crystal & symmetry & case & theory & remark & result \\
\hline
O₄TiV & - & thin (010)-oriented layer, t_film ≈ 8 Å, surface ∥ parent {100}_tet & r²SCAN & - & maximum atom-resolved spin moment 0.835 Bohr magnetons \\
Sc4Ru7Ge6 & Im-3m & Ir substituting for Ru (6-fold site), 1 in 14 & GGA-PBEsol & - & substitution energy E_sub -0.60 eV \\
CoNi₂ & - & thin (001)-oriented layer, ~10 Å thick, outermost Ni replaced by Pt & HSE03 & - & DOS within ~0.2 eV of EF 0.368 states/eV per atom; spin polarization around the Fermi energy -48.20 %; maximum atom-resolved spin moment 2.230 Bohr magnetons \\
rhombohedral Br₂Cd & R3̄m, no. 166 & freestanding sheet, thickness of 4 layers & MVS & - & effective mass of electrons 0.34 m0 \\
hexagonal InSbSn & P6₃mc, no. 186 & point defect Mg_In, x_Mg = 25% & r²SCAN & - & unit cell dimension a 4.292 Å; c lattice constant 11.08 Å; mean distance between the dopant and its 6 nearest neighbours 3.072 Å; change in cell volume per atom -1.559 % \\
D019 AlNi₃ & - & neutral point defect Al_Ni, 24-atom cell, Ni-rich growth conditions & GGA-PBEsol & - & defect formation energy 0.81 eV \\
TaNbW2 & Fm-3m & (110) surface, 9.1 Å film & HISS & - & workfunction 5.00 eV \\
tetragonal Ge₄LaSr(1 0 0) surface & I4̄m2, no. 119 & film thickness 6.7 Å & GGA-PBEsol & - & workfunction 3.49 eV \\
orthorhombic Co₇Rh₃(1 1 0) surface & Amm2, no. 38 & film thickness 7.8 Å & r²SCAN & - & net magnetic moment μ 1.64 μB per atom \\
La4Si3 & I-43d & neutral Si vacancy, 28-atom cell & HSE06 & - & DOS within ~0.4 eV of EF 0.580 states/eV per atom \\
zircon-type LuO₄V & I4₁/amd, no. 141 & point defect H_O, substituted fraction x = 1/24 & N12 & doubtful: it includes the strain energy of another functional's geometry & substitution energy E_sub 4.70 eV \\
tetragonal Mg₃ScY₂(1 1 0) surface & P4/mmm, no. 123 & film thickness 7.8 Å & PET-OMAD-S (machine-learned potential) & - & surface energy per unit area 0.94 J m-2 \\
cubic IrNi₇ & Fm3̄m, no. 225 & point defect In_Ir, substituted fraction x = 1/4 & GGA-PBEsol & doubtful & net magnetic moment of the simulation cell (spin only) 18.56 Bohr magnetons \\
rhombohedral FeNiPdPt(112̄0) surface & R3m, no. 160 & film thickness 4.0 Å & r²SCAN & - & DOS within ~0.2 eV of EF 0.763 states/eV per atom; spin polarization around the Fermi energy -44.20 %; maximum atom-resolved spin moment 3.282 Bohr magnetons \\
SiBiTe3 & P-31m & - & MACE-MPA-0+D3(BJ) (machine-learned potential) & - & G_VRH 16.79 GPa; E_VRH 42.83 GPa; C11 64.00 GPa; C12 20.38 GPa; C13 18.60 GPa; C33 46.66 GPa \\
hexagonal NaSe & P6₃/mmc, no. 194 & point defect As_Se, substituted fraction x = 1/16 & GGA-PBEsol & - & substitution energy E_sub 1.54 eV \\